Relaxed structures from a DFT study of Zn on Ta's site at the top of the slip by 1/2[1-11] on (110) in Ta (Im-3m)

They can include metastable forms and reference structures, such as a clean host or a free molecule. Learned potentials proposed many of the starting structures, and made any amorphous part.

A guest at one site (Ta107Zn), relaxed in r2SCAN with the slip held:
108
Lattice="7.6326 -5.3971 0 1.9081 10.7941 0 -1.4311 0 21.1746" pbc="T T T"
Ta 5.724 -4.044 1.097
Ta 1.909 -1.353 1.096
Ta 4.77 -1.35 1.099
Ta 7.63 -1.349 1.099
Ta 3.819 1.347 1.094
Ta 6.68 1.349 1.097
Ta 0.956 1.351 1.086
Ta 2.862 4.049 1.098
Ta 5.721 4.048 1.093
Ta 8.585 4.049 1.085
Ta 1.91 6.747 1.1
Ta 4.77 6.745 1.1
Ta 3.818 -2.7 3.426
Ta 0.001 -0.001 3.419
Ta 2.858 0.003 3.44
Ta 1.918 2.713 3.423
Ta 4.769 2.699 3.437
Ta 7.62 2.687 3.422
Ta 0.952 5.399 3.449
Ta 6.684 5.392 3.439
Ta 2.853 8.101 3.45
Ta 6.692 -2.704 3.451
Ta 5.726 -0.007 3.451
Ta 3.812 5.404 3.451
Ta 5.729 -4.041 5.747
Ta 1.907 -1.357 5.745
Ta 0.983 1.36 5.709
Ta 8.559 4.039 5.708
Ta 4.772 -1.358 5.773
Ta 7.635 -1.36 5.782
Ta 3.823 1.347 5.762
Ta 6.679 1.345 5.769
Ta 5.719 4.049 5.761
Ta 2.858 4.053 5.767
Ta 1.905 6.757 5.78
Ta 4.768 6.753 5.775
Zn 0.005 -0.009 7.956
Ta 6.71 -2.764 8.124
Ta 3.817 -2.699 8.12
Ta 2.869 -0.006 8.069
Ta 5.717 -0.038 8.131
Ta 1.921 2.698 8.105
Ta 4.77 2.7 8.099
Ta 7.619 2.707 8.105
Ta 0.951 5.401 8.132
Ta 3.82 5.439 8.13
Ta 6.673 5.404 8.066
Ta 2.831 8.155 8.12
Ta 1.396 0.043 10.503
Ta 8.137 5.362 10.504
Ta 5.264 -2.716 10.577
Ta 4.253 -0.004 10.581
Ta 7.136 -0.001 10.603
Ta 3.342 2.709 10.591
Ta 6.201 2.683 10.589
Ta 0.491 2.76 10.608
Ta 2.408 5.389 10.602
Ta 5.289 5.403 10.577
Ta 1.42 8.029 10.604
Ta 4.276 8.124 10.575
Ta 3.338 -1.356 12.93
Ta 6.195 -1.354 12.938
Ta -0.489 1.339 12.898
Ta 2.375 1.339 12.911
Ta 5.237 1.348 12.929
Ta 1.433 4.048 12.937
Ta 4.304 4.051 12.926
Ta 7.165 4.058 12.908
Ta 0.475 6.747 12.937
Ta 3.344 6.754 12.936
Ta 6.205 6.752 12.928
Ta 2.398 9.452 12.898
Ta 5.251 -2.704 15.246
Ta 1.428 -0.001 15.24
Ta 4.292 -0.004 15.244
Ta 0.48 2.69 15.24
Ta 3.343 2.696 15.246
Ta 6.198 2.702 15.243
Ta 5.249 5.4 15.242
Ta 8.114 5.399 15.237
Ta 1.428 8.103 15.241
Ta 4.288 8.101 15.246
Ta 7.155 -0.002 15.254
Ta 2.385 5.399 15.252
Ta 3.342 -1.35 17.59
Ta 6.204 -1.35 17.595
Ta -0.472 1.35 17.585
Ta 5.249 1.35 17.593
Ta 2.389 1.35 17.588
Ta 1.43 4.047 17.592
Ta 4.289 4.048 17.59
Ta 7.151 4.047 17.586
Ta 0.475 6.746 17.592
Ta 3.337 6.749 17.593
Ta 6.202 6.746 17.588
Ta 2.384 9.443 17.584
Ta 5.249 -2.7 19.931
Ta 1.429 0 19.924
Ta 4.293 -0.002 19.936
Ta 7.156 0.001 19.929
Ta 0.479 2.698 19.927
Ta 3.34 2.698 19.927
Ta 6.2 2.698 19.926
Ta 2.384 5.398 19.935
Ta 5.249 5.397 19.927
Ta 8.108 5.397 19.922
Ta 1.431 8.098 19.929
Ta 4.293 8.096 19.932

A guest at one site (Ta107Zn), relaxed in r2SCAN with the slip held:
108
Lattice="7.6326 -5.3971 0 1.9081 10.7941 0 -1.4311 0 21.1746" pbc="T T T"
Ta 5.731 -4.052 1.105
Ta 4.767 -1.35 1.068
Ta 7.639 -1.351 1.103
Ta 1.9 -1.346 1.106
Ta 6.679 1.348 1.098
Ta 0.955 1.35 1.101
Ta 3.809 1.353 1.102
Ta 5.725 4.049 1.1
Ta 8.584 4.043 1.091
Ta 2.866 4.051 1.092
Ta 1.909 6.745 1.1
Ta 4.772 6.748 1.101
Ta 3.819 -2.699 3.447
Ta 6.676 -2.695 3.419
Ta -0.002 -0.008 3.416
Ta 2.867 -0.004 3.42
Ta 5.72 0 3.445
Ta 1.913 2.705 3.415
Ta 4.767 2.696 3.44
Ta 7.637 2.705 3.441
Ta 0.947 5.393 3.443
Ta 3.811 5.391 3.44
Ta 6.682 5.403 3.442
Ta 2.867 8.098 3.444
Ta 5.725 -4.042 5.748
Ta 3.816 1.344 5.745
Zn 0.954 1.353 5.739
Ta 7.622 -1.359 5.751
Ta 1.916 -1.34 5.751
Ta 4.77 -1.35 5.753
Ta 6.673 1.339 5.752
Ta 5.725 4.048 5.753
Ta 8.584 4.044 5.757
Ta 2.865 4.05 5.757
Ta 1.909 6.746 5.753
Ta 4.777 6.755 5.753
Ta 3.817 -2.69 8.084
Ta 6.673 -2.699 8.11
Ta -0.003 -0.023 8.086
Ta 2.867 -0.001 8.106
Ta 5.729 -0.008 8.082
Ta 1.91 2.72 8.089
Ta 4.763 2.683 8.091
Ta 7.638 2.714 8.091
Ta 0.948 5.398 8.093
Ta 3.811 5.383 8.092
Ta 6.68 5.41 8.091
Ta 2.872 8.099 8.091
Ta 5.246 -2.699 10.585
Ta 1.423 -0.006 10.564
Ta 4.297 0.003 10.58
Ta 7.154 0.004 10.577
Ta 0.483 2.702 10.568
Ta 3.339 2.696 10.582
Ta 6.204 2.703 10.571
Ta 2.383 5.39 10.579
Ta 5.246 5.395 10.575
Ta 8.107 5.4 10.58
Ta 1.435 8.098 10.577
Ta 4.296 8.093 10.576
Ta 3.34 -1.349 12.927
Ta 6.203 -1.347 12.927
Ta 2.382 1.344 12.929
Ta -0.475 1.354 12.928
Ta 5.243 1.352 12.922
Ta 1.432 4.043 12.926
Ta 7.156 4.044 12.928
Ta 4.291 4.051 12.931
Ta 0.479 6.745 12.925
Ta 3.338 6.747 12.926
Ta 6.206 6.745 12.924
Ta 2.384 9.447 12.926
Ta 5.247 -2.697 15.244
Ta 1.429 -0.002 15.245
Ta 4.292 0 15.245
Ta 7.158 0.002 15.246
Ta 0.478 2.698 15.25
Ta 3.342 2.7 15.247
Ta 5.246 5.397 15.248
Ta 8.108 5.398 15.247
Ta 1.43 8.093 15.248
Ta 4.293 8.096 15.246
Ta 6.202 2.697 15.25
Ta 2.387 5.397 15.25
Ta 6.205 -1.351 17.592
Ta 3.338 -1.349 17.591
Ta -0.48 1.349 17.593
Ta 2.383 1.35 17.59
Ta 5.25 1.348 17.594
Ta 1.436 4.048 17.592
Ta 4.294 4.049 17.59
Ta 7.154 4.047 17.59
Ta 0.478 6.745 17.588
Ta 3.338 6.748 17.593
Ta 6.202 6.748 17.59
Ta 2.381 9.446 17.594
Ta 5.245 -2.696 19.936
Ta 1.433 -0.003 19.936
Ta 4.294 0.001 19.927
Ta 7.153 -0.003 19.933
Ta 0.479 2.695 19.928
Ta 3.342 2.697 19.933
Ta 6.203 2.699 19.933
Ta 2.386 5.395 19.934
Ta 5.247 5.401 19.933
Ta 8.108 5.399 19.928
Ta 1.431 8.098 19.935
Ta 4.29 8.096 19.928

A guest at one site (Ta107Zn), relaxed in r2SCAN with the slip held:
108
Lattice="7.6326 -5.3971 0 1.9081 10.7941 0 -1.4311 0 21.1746" pbc="T T T"
Ta 5.723 -4.043 1.083
Ta 1.912 -1.355 1.084
Ta 4.766 -1.352 1.103
Ta 7.626 -1.352 1.1
Ta 3.811 1.344 1.1
Ta 0.96 1.356 1.086
Ta 6.682 1.354 1.094
Ta 2.857 4.043 1.095
Ta 8.582 4.041 1.084
Ta 5.729 4.055 1.102
Ta 1.913 6.749 1.1
Ta 4.773 6.748 1.103
Ta 3.816 -2.698 3.426
Ta 6.676 -2.694 3.43
Zn 0 -0.003 3.417
Ta 2.861 -0.002 3.429
Ta 5.716 -0.005 3.432
Ta 1.918 2.714 3.432
Ta 4.771 2.698 3.434
Ta 7.622 2.685 3.433
Ta 0.954 5.397 3.434
Ta 3.824 5.402 3.43
Ta 6.678 5.4 3.43
Ta 2.866 8.091 3.429
Ta 4.773 -1.351 5.733
Ta 7.632 -1.355 5.743
Ta 0.956 1.346 5.748
Ta 3.814 1.342 5.744
Ta 6.684 1.354 5.749
Ta 2.858 4.043 5.748
Ta 5.727 4.053 5.744
Ta 4.77 6.747 5.733
Ta 1.911 6.754 5.744
Ta 5.717 -4.041 5.752
Ta 1.914 -1.356 5.755
Ta 8.58 4.051 5.751
Ta 3.818 -2.701 8.107
Ta 6.686 -2.702 8.088
Ta 0.001 0.001 8.087
Ta 2.86 -0.01 8.085
Ta 5.726 -0.001 8.091
Ta 1.912 2.69 8.096
Ta 4.769 2.697 8.092
Ta 7.627 2.709 8.098
Ta 0.954 5.398 8.091
Ta 3.814 5.398 8.09
Ta 6.683 5.405 8.082
Ta 2.855 8.101 8.091
Ta 5.251 -2.699 10.577
Ta 1.427 0 10.577
Ta 4.291 0.001 10.575
Ta 7.155 0 10.58
Ta 0.477 2.698 10.576
Ta 3.339 2.703 10.58
Ta 6.2 2.694 10.58
Ta 2.386 5.399 10.579
Ta 5.25 5.396 10.573
Ta 8.113 5.395 10.574
Ta 1.431 8.095 10.578
Ta 4.292 8.096 10.578
Ta 3.342 -1.348 12.929
Ta 6.202 -1.349 12.932
Ta -0.476 1.348 12.929
Ta 2.387 1.35 12.929
Ta 5.249 1.349 12.932
Ta 1.431 4.046 12.931
Ta 4.291 4.049 12.929
Ta 7.153 4.049 12.93
Ta 0.476 6.745 12.931
Ta 3.339 6.747 12.93
Ta 6.199 6.746 12.927
Ta 2.386 9.445 12.926
Ta 1.429 0.001 15.248
Ta 7.157 0.001 15.248
Ta 0.48 2.698 15.25
Ta 3.339 2.698 15.247
Ta 6.201 2.698 15.249
Ta 5.247 5.397 15.248
Ta 1.428 8.098 15.25
Ta 4.293 8.096 15.248
Ta 5.25 -2.7 15.251
Ta 4.296 -0.001 15.25
Ta 2.384 5.396 15.251
Ta 8.106 5.398 15.25
Ta 6.201 -1.351 17.598
Ta 3.342 -1.35 17.59
Ta -0.478 1.347 17.593
Ta 2.386 1.346 17.596
Ta 5.248 1.35 17.596
Ta 1.431 4.046 17.597
Ta 4.291 4.05 17.596
Ta 7.154 4.051 17.593
Ta 0.478 6.748 17.597
Ta 3.338 6.749 17.59
Ta 6.2 6.749 17.598
Ta 2.387 9.443 17.598
Ta 5.255 -2.703 19.943
Ta 1.424 0.002 19.941
Ta 4.292 -0.001 19.936
Ta 7.154 0.001 19.939
Ta 0.48 2.701 19.932
Ta 3.338 2.699 19.938
Ta 6.199 2.697 19.931
Ta 2.386 5.398 19.937
Ta 5.256 5.394 19.943
Ta 8.11 5.397 19.942
Ta 1.425 8.101 19.942
Ta 4.293 8.093 19.91

A guest at one site (Ta107Zn), relaxed in r2SCAN with the slip held:
108
Lattice="7.6326 -5.3971 0 1.9081 10.7941 0 -1.4311 0 21.1746" pbc="T T T"
Ta 5.722 -4.041 1.09
Ta 1.915 -1.355 1.088
Ta 4.77 -1.349 1.092
Ta 7.625 -1.346 1.089
Zn 0.953 1.35 1.095
Ta 3.819 1.345 1.088
Ta 6.674 1.345 1.09
Ta 5.725 4.048 1.089
Ta 8.582 4.037 1.089
Ta 2.868 4.059 1.09
Ta 1.908 6.745 1.088
Ta 4.775 6.749 1.09
Ta 3.819 -2.698 3.418
Ta 6.672 -2.694 3.441
Ta -0.005 -0.008 3.436
Ta 2.865 -0.004 3.438
Ta 5.722 0 3.417
Ta 1.912 2.705 3.438
Ta 4.767 2.693 3.42
Ta 7.638 2.705 3.424
Ta 0.948 5.394 3.42
Ta 3.812 5.392 3.424
Ta 6.683 5.402 3.422
Ta 2.869 8.099 3.42
Ta 5.731 -4.053 5.738
Ta 7.637 -1.355 5.738
Ta 1.904 -1.344 5.739
Ta 0.953 1.35 5.735
Ta 6.678 1.349 5.74
Ta 3.81 1.356 5.735
Ta 5.725 4.048 5.741
Ta 8.586 4.044 5.75
Ta 2.863 4.051 5.75
Ta 1.907 6.745 5.739
Ta 4.772 6.746 5.741
Ta 4.77 -1.348 5.764
Ta 3.815 -2.699 8.097
Ta 6.679 -2.699 8.093
Ta 0.005 0 8.094
Ta 2.866 0.002 8.09
Ta 5.723 -0.003 8.098
Ta 1.907 2.7 8.097
Ta 4.769 2.699 8.091
Ta 7.632 2.7 8.094
Ta 0.95 5.397 8.092
Ta 3.815 5.397 8.094
Ta 6.681 5.396 8.092
Ta 2.863 8.096 8.091
Ta 5.247 -2.698 10.58
Ta 1.432 0 10.579
Ta 4.293 -0.001 10.581
Ta 7.158 0 10.58
Ta 0.477 2.697 10.582
Ta 3.343 2.699 10.581
Ta 6.203 2.7 10.582
Ta 2.385 5.396 10.582
Ta 5.246 5.397 10.58
Ta 8.108 5.399 10.582
Ta 1.429 8.094 10.583
Ta 4.291 8.096 10.578
Ta 6.205 -1.351 12.934
Ta 3.338 -1.35 12.93
Ta -0.478 1.35 12.935
Ta 2.385 1.349 12.932
Ta 5.25 1.348 12.934
Ta 1.436 4.048 12.931
Ta 4.294 4.048 12.928
Ta 7.153 4.047 12.93
Ta 0.477 6.744 12.929
Ta 3.336 6.748 12.931
Ta 6.2 6.748 12.932
Ta 2.381 9.447 12.932
Ta 4.295 0 15.248
Ta 4.291 8.096 15.248
Ta 5.245 -2.697 15.257
Ta 1.432 -0.003 15.256
Ta 7.155 -0.002 15.255
Ta 0.478 2.696 15.252
Ta 3.342 2.698 15.254
Ta 6.203 2.698 15.253
Ta 2.385 5.396 15.254
Ta 5.246 5.399 15.253
Ta 8.108 5.399 15.251
Ta 1.432 8.097 15.254
Ta 6.206 -1.352 17.606
Ta 3.339 -1.35 17.572
Ta -0.476 1.349 17.605
Ta 5.245 1.349 17.6
Ta 2.378 1.353 17.605
Ta 1.432 4.048 17.594
Ta 4.293 4.049 17.6
Ta 7.155 4.047 17.594
Ta 0.476 6.746 17.6
Ta 3.341 6.747 17.6
Ta 6.209 6.742 17.604
Ta 2.381 9.449 17.604
Ta 5.24 -2.693 19.92
Ta 1.442 -0.008 19.92
Ta 4.291 -0.001 19.942
Ta 7.148 -0.003 19.937
Ta 0.479 2.701 19.924
Ta 3.334 2.693 19.937
Ta 6.206 2.707 19.932
Ta 2.378 5.39 19.932
Ta 5.252 5.403 19.938
Ta 8.11 5.394 19.922
Ta 1.436 8.1 19.936
Ta 4.296 8.095 19.944

A guest at one site (Ta107Zn), relaxed in r2SCAN with the slip held:
108
Lattice="7.6326 -5.3971 0 1.9081 10.7941 0 -1.4311 0 21.1746" pbc="T T T"
Ta 5.729 -4.046 1.078
Ta 1.903 -1.353 1.094
Ta 4.777 -1.357 1.097
Ta 7.631 -1.35 1.075
Ta 6.674 1.341 1.081
Ta 0.946 1.358 1.096
Ta 3.82 1.352 1.096
Ta 2.858 4.044 1.081
Ta 5.719 4.038 1.084
Ta 8.589 4.054 1.082
Ta 1.914 6.755 1.083
Ta 4.776 6.751 1.08
Ta 3.812 -2.694 3.418
Ta 0.006 -0.001 3.418
Ta 2.862 -0.001 3.418
Ta 5.718 0.001 3.417
Ta 1.913 2.694 3.418
Ta 4.771 2.701 3.428
Ta 7.633 2.698 3.425
Ta 0.953 5.398 3.422
Ta 3.816 5.398 3.422
Ta 6.679 5.397 3.423
Ta 2.861 8.094 3.426
Ta 6.68 -2.698 3.452
Ta 4.773 -1.352 5.741
Ta 1.908 -1.345 5.746
Ta 7.636 -1.349 5.75
Ta 3.816 1.346 5.748
Ta 6.68 1.345 5.745
Ta 0.951 1.352 5.742
Ta 2.862 4.045 5.743
Ta 5.723 4.045 5.745
Ta 8.585 4.051 5.746
Ta 1.909 6.75 5.745
Ta 4.772 6.75 5.744
Ta 5.721 -4.051 5.75
Ta 3.815 -2.698 8.096
Ta 6.68 -2.699 8.097
Ta 0 0.003 8.097
Ta 2.865 0.002 8.098
Ta 5.726 -0.001 8.096
Ta 1.909 2.699 8.097
Ta 4.77 2.695 8.098
Ta 7.632 2.697 8.099
Ta 0.957 5.397 8.095
Ta 3.815 5.397 8.1
Ta 6.675 5.395 8.096
Ta 2.86 8.099 8.098
Ta 5.246 -2.698 10.583
Ta 1.428 -0.002 10.582
Ta 4.293 -0.003 10.583
Ta 7.159 0.002 10.584
Ta 0.479 2.698 10.584
Ta 3.342 2.695 10.583
Ta 6.202 2.7 10.581
Ta 2.387 5.397 10.581
Ta 5.244 5.398 10.585
Ta 8.108 5.398 10.584
Ta 1.432 8.099 10.582
Ta 4.292 8.095 10.583
Ta 3.342 -1.352 12.939
Ta 6.205 -1.346 12.93
Ta 2.385 1.345 12.934
Ta 5.249 1.346 12.935
Ta -0.48 1.352 12.939
Ta 1.429 4.044 12.937
Ta 4.292 4.044 12.935
Ta 7.154 4.052 12.935
Ta 0.478 6.749 12.935
Ta 3.339 6.749 12.937
Ta 6.198 6.746 12.931
Ta 2.386 9.448 12.932
Ta 5.246 -2.699 15.228
Ta 1.431 0.001 15.262
Ta 4.287 0.001 15.262
Ta 7.155 0 15.257
Ta 0.481 2.694 15.262
Ta 3.34 2.7 15.254
Ta 6.202 2.699 15.255
Ta 2.385 5.397 15.258
Ta 5.248 5.396 15.258
Ta 8.117 5.396 15.263
Ta 1.431 8.094 15.252
Ta 4.288 8.1 15.262
Ta 3.347 -1.358 17.584
Ta 6.197 -1.351 17.602
Ta 5.245 1.343 17.598
Ta -0.484 1.357 17.583
Ta 2.39 1.353 17.587
Ta 1.425 4.043 17.6
Ta 4.288 4.039 17.597
Ta 7.16 4.056 17.599
Ta 3.344 6.75 17.6
Ta 6.203 6.747 17.605
Ta 0.482 6.756 17.596
Ta 2.381 9.442 17.584
Ta 5.247 -2.699 19.927
Zn 1.431 0 19.927
Ta 4.297 -0.006 19.925
Ta 7.151 -0.004 19.925
Ta 0.47 2.706 19.928
Ta 3.345 2.705 19.927
Ta 6.201 2.699 19.927
Ta 2.385 5.397 19.927
Ta 5.252 5.402 19.929
Ta 8.106 5.403 19.929
Ta 1.426 8.089 19.928
Ta 4.301 8.088 19.927
